Simulation summary

H-passivated Si0.75Ge0.25(001)-2×1, except at the reaction site, pseudomorphic to Si with −1.0% in-plane strain, reaction Cl* + H* → HCl(g) (recombinative desorption) at the two atoms of one dimer (Si-Cl and Ge-H), 2.36 nm² slab cell
functional: ωB97M-V//r2SCAN+rVV10
remark: not checked against measurements; one random arrangement of the alloy
reaction energy to the separated products: 2.77 eV

sapphire (Al2O3), Be_Al center, q = +3, Be relaxed off-site, no electron–phonon scattering, defect density 1e20 cm⁻³
functional: PBEsol (partly with r2SCAN force constants) + T-matrix and Boltzmann transport
remark: the same calculation in r2SCAN missed its lab check on dopants that give free carriers; the defect's scattering is probably a little low
defect contribution to the mean phonon scattering rate at 2 THz: 2.0 ns⁻¹
defect contribution to the mean phonon scattering rate at 3 THz: 11 ns⁻¹
defect contribution to the mean phonon scattering rate at 4 THz: 87 ns⁻¹
defect contribution to the mean phonon scattering rate at 6 THz: 140 ns⁻¹
defect contribution to the mean phonon scattering rate at 8 THz: 200 ns⁻¹
defect contribution to the mean phonon scattering rate at 12 THz: 230 ns⁻¹

β-Si3N4 (P63/m), C on Si's site next to a vacancy of N, in its lowest form at each charge
functional: HSE06 hybrid DFT
remark: not checked against measurements
transition level ε(+1/0) measured from the VBM: 3.10 eV
pressure derivative of the (+1/0) level position above the valence-band maximum: 1 meV/GPa
pressure coefficient of the depth of the (+1/0) charge transition level below the conduction band edge: 13 meV/GPa

amorphous MoO3 with 4.1 × 10¹⁴ OH/cm² (model of Mo native oxide), reaction [C6H6N]* + MoCl5 → Cl* + [C6H6N]MoCl4 at a full inhibitor layer of aniline (bound by aniline + OH* → C6H6N* + H2O; 2.7 per nm²), less one molecule per cell,, cell footprint 1.46 nm², gas pressure set to 10 Pa
functional: transition-state theory on r2SCAN+rVV10
remark: not checked against measurements; a structure isn't fully relaxed; an inhibitor lifts off the surface, over an unknown barrier; from a constrained structure, not a true saddle; its electronic state is in doubt; one patch of a glass that a learned potential made; with estimated vibrations
activation energy for reaction out of the adsorbed state from the Arrhenius equation at 400 °C: 1.06 eV
log10 of the forward prefactor in s⁻¹ at 400 °C, with the adsorbed state as the initial state: 13.2
log10 of the rate constant from the adsorbed state in s⁻¹ at 400 °C: 5.3
base-10 logarithm of the reactive sticking coefficient, 400 °C: -0.1

amorphous Ga2O3 (a-Ga2O3), Ga atom (bonded to 4 O; 3.99 Å from the defect) at interstitial H (charge -1; as a hydroxyl; nearest metals Ga at 2.4 Å, Ga at 2.4 Å, Ga at 2.5 Å, Ga at 2.8 Å and Ga at 3.2 Å)
functional: r2SCAN meta-GGA
remark: such values missed their lab check; a learned potential made the glass; metals trap two of the electrons, and in HSE06 such forms are almost never as stable as charge +1; includes a lasting rearrangement of the glass; the sign means little, as η is near 1
nuclear quadrupole coupling constant C_Q of ⁷¹Ga: -18.1 MHz
quadrupolar asymmetry: 0.93

Si, F_i-As_Si pair, charge +1, spin 1/2, about Cs symmetry, nucleus: F with 2 Si at 1.73 to 1.84 Å, part of the defect, 1.84 Å from the atom with the most spin
functional: r2SCAN on HSE06 geometries
remark: this charge is never the stable one; probably depends on the cell's size
atomic spin population (Voronoi partitioning): 0.022 electrons

polar orthorhombic HfO2 (space group 29) with cation-site Sc at 12.5% and compensating O vacancies on 3.12% of the O sublattice, fully relaxed, one Hf28Sc4O62 SQS, lowest unconstrained polarization switching pathway found for 32 f.u.
functional: HSE06 on r2SCAN+rVV10 geometries
calculated VBM–CBM gap (at the transition state): 5.9 eV

In-substituted wurtzite Ga0.75Sc0.25N (2.08% cation-site substitution), fully relaxed, one Ga35Sc12InN48 SQS, lowest unconstrained polarization switching pathway found for 48 f.u.
functional: HSE06 on r2SCAN+rVV10 geometries
remark: not checked against measurements
polarisation switching barrier: 89.1 meV per formula unit